Simulation summary

unpassivated Al(111) surface, reaction F* + H* → HF (ligand's removal by adsorbed hydrogen; following HF → F* + H*), 1.10 nm² cell by r2SCAN+rVV10 -> transition-state interatomic distance of the H–F bond made in the reaction 1.14 Å, R(H-Al) in the transition-state geometry, shorter of the two bonds broken 2.27 Å, TS bond length of the longer of the two H–Al bonds that are cleaved 2.27 Å, d(F–Al) at the TS (bond cleaved) 1.92 Å, lower-bound estimate of the transition structure's imaginary frequency 897 cm⁻¹